ZB gallium arsenide, Ga antisite on the As site (Ga_As), most stable geometry for each charge state by r²SCAN → one third of the trace of the isotropic elastic dipole tensor, Tr(P)/3, in the -2 charge state with the Fermi energy at the valence-band edge (positive if the defect expands the lattice) 2.6 eV
rock-salt zirconium nitride [Fm-3m, cubic], Cd-on-Zr substitution (Cd_Zr) by r²SCAN (remark: not checked against measurements) → principal value of the isotropic elastic dipole tensor, P (positive = expansive) 4.1 eV
zinc-blende aluminum arsenide [F-43m, cubic], Fe-on-Al substitution (Fe_Al), most stable geometry for each charge state by HSE06 (remark: not checked against measurements) → one third of the trace of the isotropic elastic dipole tensor, Tr(P)/3, in the 0 charge state (positive if the defect expands the lattice) 0.0 eV
cubic zinc sulphide, Ag-on-Zn substitution (Ag_Zn), most stable geometry for each charge state by DD-r2SCAN (remark: not checked against measurements) → one third of the trace of the isotropic elastic dipole tensor, Tr(P)/3, in the -1 charge state with the Fermi energy at the valence-band edge (positive if the defect expands the lattice) 3.5 eV
diamond-cubic Ge [Fd-3m], Ga on Ge's site next to P on Ge's site, in its lowest form at each charge by DD-r2SCAN → one third of the trace of the isotropic elastic dipole tensor, Tr(P)/3, in the 0 charge state (positive if the defect expands the lattice) -2.0 eV
β-silicon carbide, Mn interstitial defect (Mn_i), at the global minimum of its migration energy profile by GGA-PBEsol (remark: not checked against measurements) → one third of the trace of the isotropic elastic dipole tensor, Tr(P)/3, in the +1 charge state with the Fermi energy at the valence-band edge (positive if the defect expands the lattice) 10.2 eV
Co [Fm-3m], Sb on Co's site by GGA-PBEsol (remark: the same calculation in RPBE missed its lab check) → principal value of the isotropic elastic dipole tensor, P (positive = expansive) 11.5 eV
zinc-blende InP [F-43m], interstitial Cr, in the lowest form on its migration path by HSE06 (remark: the same calculation in r2SCAN missed its lab check) → one third of the trace of the isotropic elastic dipole tensor, Tr(P)/3, in the +1 charge state with the Fermi energy at the valence-band edge (positive if the defect expands the lattice) 5.0 eV
zinc telluride [F-43m, cubic], Te vacancy defect (Vac_Te), most stable geometry for each charge state by DD-r2SCAN (remark: not checked against measurements) → one third of the trace of the isotropic elastic dipole tensor, Tr(P)/3, in the +2 charge state with the Fermi energy at the valence-band edge (positive if the defect expands the lattice) 9.6 eV
zinc-blende gallium phosphide [F-43m, cubic], Pd interstitial defect (Pd_i), at the global minimum of its migration energy profile by GGA-PBEsol (remark: not checked against measurements) → one third of the trace of the isotropic elastic dipole tensor, Tr(P)/3, in the 0 charge state (positive if the defect expands the lattice) 5.0 eV
c-BAs, Cu at the B position, in its lowest form at each charge by r²SCAN (remark: not checked against measurements) → one third of the trace of the isotropic elastic dipole tensor, Tr(P)/3, in the -2 charge state with the Fermi energy at the valence-band edge (positive if the defect expands the lattice) 9.9 eV